[DFT-LDA] SbAsTa2O8 [No. 34] (remark: doubtful: it includes the strain energy of another functional's geometry): mixing energy relative to AsTaO4 and SbTaO4 in the Pnna structure = -5.070 meV/atom